compound & symmetry & case & observed & theory & remark & result \\
\hline
A15 Mo3Al & Pm-3n & neutral Al-on-Mo antisite, 32-atom cell, Mo-rich & - & PBE & doubtful: it includes the strain energy of another functional's geometry & energy of formation 1.80 eV \\
monoclinic In$_3$Ga$_3$Sb$_2$As$_4$ & Cm, No. 8 & - & - & PET-MAD-S 1.6 (machine-learned potential) & - & mean atomic volume 27.6 Å^3/atom \\
monoclinic Bi$_4$Sb$_2$Te$_9$ & C2/m, No. 12 & - & - & HSE06@PBE & - & theoretical band gap E$_g$ 0.39 eV \\
trigonal NiCuAl & P3m1, No. 156 & (11-20) surface, 5.3 Å thick layer & - & PET-OMat-S (machine-learned potential) & - & surface formation energy 1.50 J m-2 \\
trigonal Cs$_2$SnF$_6$ & P-3m1, No. 164 & (11-20) surface, 9.4 Å thick layer & - & PBE+D3(BJ) & - & theoretical min. direct gap 5.122 eV \\
monoclinic AgAlCl$_4$ & C2/m, No. 12 & sheet, 1-layer-thick film & - & LDA & - & theoretical min. direct gap 3.176 eV \\
orthorhombic W$_2$S$_3$Se & Pmc2$_1$, No. 26 & sheet, number of layers: 2 & - & GLLB-SC & - & theoretical min. direct gap 1.911 eV \\
Hf$_3$SSe$_2$Te$_3$ & - & neutral selenium on the tellurium site (site 3 of 3) in a sheet, 27 atoms per supercell & - & PBE & doubtful & density of states N(E) averaged over approximately E$_F$ ± 0.4 eV 0.162 states/eV per atom \\
orthorhombic Sr$_2$Ge & Pnma, No. 62 & (010) surface, 7.7 Å thick layer & - & PBEsol & - & electron work function 2.85 eV \\
trigonal In$_2$BAs$_3$ & P3m1, No. 156 & - & - & PET-OMat-S (machine-learned potential) & - & mean atomic volume 24.3 Å^3/atom \\
wurtzite ZnS & P63mc & (10-10) surface, 16.7 Å film & - & Stillinger-Weber (force field) & - & surface formation energy 1.03 J m-2 \\
C1 Mo1 N3 Ti3 & Amm2 & $\mathrm{Bi_{Mo}}$, site fraction 1/4 & - & PBEsol & - & energy of substitution 5.79 eV \\
trigonal Cd$_6$SSe$_5$ & P3m1, No. 156 & neutral cadmium vacancy defect (site 6 of 6), 36 atoms per supercell & - & PBEsol & - & mean radial displacement of the defect's first coordination shell (positive outward) -0.246 Å; maximum host-atom displacement Δr$_{max}$ 0.304 Å \\
tetragonal Ni$_2$MnGa & I4/mmm, No. 139 & (100) surface, 7.5 Å thick layer & - & PBE & - & total magnetic moment per atom 1.06 μB per atom \\
trigonal HgZnSeTe & P3m1, No. 156 & (11-20) surface, 8.6 Å thick layer & - & PBEsol & - & theoretical band gap E$_g$ 1.15 eV \\
trigonal ZrAsBr & P3m1, No. 156 & sheet, number of layers: 3 & - & vdW-DF-cx & - & theoretical band gap E$_g$ 0.36 eV \\
monoclinic AlB$_3$N$_3$P & Cm, No. 8 & (010) surface, 5.6 Å thick layer & - & PBEsol & - & average nearest-neighbour interatomic distance 1.546 Å; distance between the top and bottom atomic planes of the slab 4.827 Å; smallest interatomic separation 1.356 Å \\
MnAlGe & - & (100) film, about 8 Å thick, with Fe for the outermost Mn & - & RPBE & - & electron work function 4.28 eV \\
alpha-Ta$_2$C & P-3m1, No. 164 & molybdenum substitutional on tantalum, 1/18 substitution & - & PBEsol & - & lattice constant a 3.093 Å; unit cell dimension c 4.911 Å; average distance from the dopant site to its 3 nearest neighbors 2.142 Å; volume change per atom -0.501 % \\
trigonal Ge$_2$SiC & P3m1, No. 156 & - & - & PBE & - & density of states N(E) averaged over approximately E$_F$ ± 0.2 eV 0.142 states/eV per atom; mean carrier speed at the Fermi energy 3.933 10⁵ m/s \\
monoclinic SnGe$_2$S$_6$ & C2, No. 5 & - & - & MACE-MPA-0+D3(BJ) (machine-learned potential) & - & bulk modulus B 28 GPa \\
GeS & - & neutral germanium on the sulfur site in a sheet, 32-atom simulation cell, S-rich chemical potentials & - & TPSS & doubtful: it includes the strain energy of another functional's geometry & energy of formation 2.77 eV \\
tetragonal NaBiS$_2$ & I4$_1$/amd, No. 141 & - & - & SevenNet-l3i5 (machine-learned potential) & - & mean atomic volume 24.0 Å^3/atom \\
SnGeBi$_2$Sb$_2$Te$_8$ & - & sheet & - & HSEsol & doubtful & EA 4.32 eV \\
CoPtNi & I4mm & - & - & PBEsol & - & C$_{12}$ 122.4 GPa; C$_{13}$ 192.6 GPa; C$_{33}$ 308.3 GPa; C$_{44}$ 146.8 GPa; largest single-site spin moment (m$_{max}$) 1.796 μB; ν$_{VRH}$ 0.298 \\
triclinic Te$_2$Se & P1, No. 1 & - & - & PBE & - & highest Γ-point phonon frequency of the simulation cell 165.6 cm⁻¹; mixing energy relative to Te and Se in the P3121 structure -16.82 meV per atom \\
Nb2Mo2S5Se3 & P3m1 & - & - & r²SCAN+rVV10 & doubtful: it includes the strain energy of another functional's geometry & E$_f$ -0.98 eV atom⁻¹ \\
orthorhombic SiO$_2$ & Pna2$_1$, No. 33 & (010) surface, 10.6 Å thick layer & bulk SiO2 (phase not stated): band gap 9.0 eV (300 K) & PBE & - & theoretical band gap E$_g$ 4.46 eV \\
monoclinic Cs$_2$Al$_2$As$_2$O$_7$ & C2, No. 5 & nitrogen substitutional on oxygen (site 2 of 3), 1/14 substitution & - & PBEsol+D3 & - & net spin magnetisation per cell 1 μB; largest single-site spin moment (m$_{max}$) 0.750 μB \\
trigonal W$_3$MoSe$_7$Te & P3m1, No. 156 & neutral tellurium self-interstitial, 36 atoms per supercell & - & revTPSS & doubtful: the cells may differ in a second way, such as a distortion that only some of them made, so their differences needn't come from the stated change & theoretical max. energy gap near E$_F$ 0.518 eV; theoretical energy separation between the highest filled and lowest empty states 0.518 eV \\
monoclinic HfSeTe & Cm, No. 8 & - & - & PBE+D3(BJ) & - & theoretical band gap E$_g$ 0.00 eV \\
ZrTaC2 & R-3m & (11-20) surface, 4.8 Å film & - & LDA & doubtful: it includes the strain energy of another functional's geometry & surface formation energy 4.01 J m-2 \\